Computed values

| Crystal | Space group | System | Theory | Remark | Result |
|---|---|---|---|---|---|
| 4H-SiC with SiO2 films on its polar faces | - | Si atom (bonded to 3 O at 1.62 to 1.68 Å and 1 C at 1.85 Å; 2.6 Å from the defect's centre; 0.9 Å into the amorphous SiO2 from the interface at the C face (000-1) of 4H-SiC) at an O vacancy (charge -1; spin moment 1 μB; 1.7 Å into the amorphous SiO2 from the interface at the C face (000-1) of 4H-SiC) in a stack | PBEsol ΔSCF on HSE06 geometries | atoms' shifts narrowly missed their lab check; one small model of the interface; the mean of any spin-split line; the frozen core made Si's shifts 12% too large in test molecules; includes this model's interface dipole | core-level Si 2p binding-energy shift (relative to the mean line inside the 4H-SiC without the defect) 1.19 eV |
| SiO2-covered Si(001) | - | Si atom (bonded to 3 O at 1.61 to 1.64 Å and 1 N at 1.71 Å; bonded to the added N; 3.2 Å into the amorphous SiO2 from the interface) at a Si dangling bond (backed by three O) with added NH2 (charge 0; 2.7 Å into the amorphous SiO2 from the interface) in a stack | PBEsol ΔSCF on HSE06 geometries | atoms' shifts narrowly missed their lab check; one small model of the interface; the frozen core made Si's shifts 12% too large in test molecules | core-level Si 2p binding-energy shift (relative to the same atom without the defect) 0.24 eV; initial-state part of the Si 2p shift (relative to the same atom without the defect) 0.25 eV; final-state (screening) part of the Si 2p shift (relative to the same atom without the defect) -0.01 eV |
| diamond cubic Si | Fd-3m | Bi on Si's site next to C on Si's site, charge +1, atom: Si with 1 C at 1.99 Å and 3 Si at 2.38 to 2.41 Å, 2.0 Å from the defect | PBEsol ΔSCF on r²SCAN geometries | such values missed their lab check; one k-point can split like atoms by about 0.3 eV; the frozen core may make Si's shifts 10 to 20% too large | core-level Si 2p binding-energy shift (relative to the perfect crystal) 0.82 eV |